Simulation summary

The etch step (*Si)SiCl3 → *SiCl + SiCl2(g) (SiCl2 leaving) on mono-H-terminated Si(111), one H per top-layer Si (1.15 nm² slab cell) was studied in transition-state theory on RPBE//r²SCAN+rVV10 (remark: r2SCAN+rVV10 missed its lab check on barriers), where its log10 of the rate constant of crossing the barrier in s⁻¹ (25 °C) equals -15.5, its log10 of the rate constant of crossing the barrier in s⁻¹ (250 °C) equals -3.2 and its log10 of the rate constant of crossing the barrier in s⁻¹ (600 °C) equals 3.4.
The etch step (*O)2Si(OH)2 + HF(g) + HF(g) → (*O)2SiF(OH) + HF(g) + H2O(g) (HF replacing OH, with a second HF as the proton's relay) on SiO2(0001) (α-quartz) with a surface hydroxyl density of 9.7 nm⁻² in the form of geminal silanols (1.44 nm² slab cell) was studied in transition-state theory on HSE06-D3(BJ)//r²SCAN+rVV10 (remark: r2SCAN+rVV10 missed its lab check on barriers; the products lie above the transition state), where its log10 of the rate constant of crossing the barrier in s⁻¹ (from the adsorbed state, 25 °C) equals -1.0, its log10 of the rate constant of crossing the barrier in s⁻¹ (from the adsorbed state, 250 °C) equals 4.3 and its log10 of the rate constant of crossing the barrier in s⁻¹ (from the adsorbed state, 600 °C) equals 7.1.